SCAN+rVV10 gives the (11$\bar{2}$0) facet of rubidium chromium selenide (RbCrSe$_2$) (R3m, No. 160) (5.7 Å film) (remark: doubtful: the cell's symmetry or starting geometry may have kept it from a lower structure) a magnetic moment of 0.58 μB per atom.

r2SCAN+rVV10 gives MoW$_2$Se$_2$Te$_4$ (P$\bar{6}$m2, No. 187) a cell parameter a of 3.457 angstrom and a c of 21.47 angstrom.

HSE predicts that tungsten aluminum germanide (W$_2$AlGe$_3$) (Amm2, No. 38) has a theoretical energy gap of 0.00 eV.

N12 predicts that intermetallic Mg$_3$Pd$_4$Al$_2$ (P$\bar{3}$m1, No. 164) has an electronic DOS in a window of about ±0.4 eV centered on the Fermi energy of 0.379 states/eV per atom.

BLYP+D3 predicts that BaSeP2O8 (C2/m) (remark: doubtful) has a CBM effective mass of 0.91 m₀.

PBEsol+SOC gives a phosphorus-on-indium substitution (P$_{\mathrm{In}}$) in indium orthovanadate-V (1 in 4) a total spin moment per cell of 1.998 Bohr magnetons, a max. atomic spin moment m$_s$ of 1.572 Bohr magnetons and a maximum absolute site-resolved orbital moment m$_{orb}$ of 0.046 Bohr magnetons.

r²SCAN predicts that Cs2NaTiCl6 (Fm-3m) (remark: doubtful: the run may have ended in a false, metastable or unconverged electronic or spin state) has a formation energy from the elements of -2.16 eV/atom.

HSE predicts that the (001) vanadium trifluoride surface (Pnma, No. 62) (7.8 Å film) (remark: doubtful: it includes the strain energy of another functional's geometry) has a specific surface energy of 0.89 J/m².

LDA gives the (10$\bar{1}$0) facet of scandium aluminum nitride (ScAl$_5$N$_6$) (P31m, No. 157) (4.8 Å film) a theoretical energy gap of 2.24 eV.

PET-OMat-S (machine-learned potential) predicts that intermetallic MgLa$_3$Ce$_3$Sn (P$\bar{4}$m2, No. 115) has a formation energy from the elements of -0.15 eV/atom.

GGA-PBEsol predicts that the (10-10) surface of La3Rh2AgIn3 (P-62m) (19.6 Å film) has a specific surface energy of 1.09 J/m².

MACE-MPA-0 (machine-learned potential) gives intermetallic Mn$_2$Fe$_5$Al (I4/mmm, No. 139) an elastic stiffness c44 of 136.0 GPa, a Hill-averaged Poisson ratio of 0.282, a longitudinal acoustic velocity (polycrystalline average) of 5.613 km s⁻¹, a polycrystalline transverse sound velocity of 3.091 km s⁻¹ and a θ$_D$ from the mean sound velocity of 454.7 K.

r²SCAN predicts that a phosphorus-on-silicon substitution (PSi) (site 1 of 5) in Ti$_3$Si$_5$C$_8$ (P3m1, No. 156) (20% P) has a cell parameter a of 3.154 angstrom, a c of 20.93 angstrom, a mean distance between the dopant and its 4 nearest neighbours of 1.882 angstrom and a change in average atomic volume of -0.819 %.

HSE gives titanium molybdenum carbide (Ti$_2$MoC$_3$) (Pnma, No. 62) an electronic DOS in a window of about ±0.4 eV centered on the Fermi energy of 0.255 states/eV per atom.

r²SCAN gives In$_3$ZnAu$_2$Y$_2$Ca (Imm2, No. 44) an electronic DOS in a window of about ±0.4 eV centered on the Fermi energy of 0.392 states/eV per atom.

HSE predicts that Lu substituting for Cd in Cu2CdGeTe4 (I-42m) (1 in 4) has a theoretical maximum gap around the Fermi energy of 0.393 eV and a theoretical highest occupied to lowest unoccupied eigenvalue gap of 0.000 eV.